First-principles data

## LaSi<sub>3</sub>As<sub>5</sub> in Cmcm
PET-MAD, harmonic, on a structure that the potential relaxed and DFT didn't results
frequency of the softest zone-centre optic mode with a machine-learning interatomic potential (negative when imaginary): 49 1/cm
ML-potential frequency of the top Gamma-point phonon excluding the LO shift: 444 1/cm
lowest phonon frequency at cell-doubling wavevectors from a machine-learning potential (negative if imaginary): 26 1/cm
frequency of the most unstable phonon mode with a machine-learned interatomic potential (negative, or 0 if all modes are stable): 0 1/cm
phonon ω<sub>max</sub> (MLIP): 453 1/cm
average phonon frequency from a machine-learning interatomic potential: 207 1/cm

## TlNaBr<sub>2</sub>F<sub>2</sub> in R-3m
GW (G0W0 from HSE06) results
calculated electronic band gap: 3.51 eV

## V<sub>2</sub>Sc<sub>2</sub>Ba<sub>3</sub>As<sub>2</sub>O<sub>5</sub> in I4/mmm
r²SCAN results
highest magnetic moment on any atom: 1.76 Bohr magnetons
spontaneous magnetization: 0.00 T
E(lowest non-FM order) − E(FM): -78 meV per magnetic atom

## ScNbTcIn in F-43m
r²SCAN results
ΔE<sub>f</sub>: -0.20 eV/atom

## FeLaSiH in P4/nmm
GGA-PBEsol results
G-modulus: 57 GPa
Young's modulus: 142 GPa

## Cs3FeI2Br3F in Pc
r2SCAN+U results
V/N: 39.9 Å^3/atom

## SrMnGa2O6 in C2/c
r2SCAN+U results
ΔE<sub>f</sub>: -2.30 eV/atom

## NiMgLi<sub>2</sub>O<sub>4</sub> in I4/mmm
r²SCAN results
ΔE<sub>f</sub>: -1.81 eV/atom

## Li2Au5Al in Pbam
r²SCAN results
V/N: 15.8 Å^3/atom

## SnHgNa<sub>2</sub> in Cmcm
r2SCAN+rVV10 results
G-modulus: 14 GPa
Young's modulus: 34 GPa

## TcKAs in P4/nmm
r2SCAN+rVV10 results
calculated density: 5.05 g/cm³
energy relative to competing phases: 93 meV per atom
cohesive energy (E<sub>coh</sub>): 3.85 eV/atom
electronic DOS g(E<sub>F</sub>): 0.32 per eV per atom

## Ni<sub>3</sub>Ca<sub>6</sub>LiO<sub>12</sub> in R32
r²SCAN results
remark: the magnetic order is undecided
magnetization M: 0.14 μB per atom

## OsTi<sub>4</sub>La<sub>7</sub>O<sub>21</sub> in P3c1
r2SCAN+U results
ΔE<sub>f</sub>: -3.45 eV/atom

## Co3Si5 in P-4n2
r²SCAN results
remark: the magnetic order is undecided
highest magnetic moment on any atom: 0.26 Bohr magnetons
spontaneous magnetization: 0.06 T
absolute value of the spin polarization at E<sub>F</sub>: 15 %
E(lowest non-FM order) − E(FM): 0.0 meV per magnetic atom

## Mo<sub>4</sub>CrO<sub>15</sub> in Cm
r2SCAN+rVV10 results
magnetization M: 0.00 μB per atom

## AuCu<sub>4</sub>PO<sub>4</sub> in P-1
r2SCAN+rVV10 results
highest magnetic moment on any atom: 0.70 Bohr magnetons
spontaneous magnetization: 0.00 T
absolute value of the spin polarization at E<sub>F</sub>: 0.00 %
E(lowest non-FM order) − E(FM): -12 meV per magnetic atom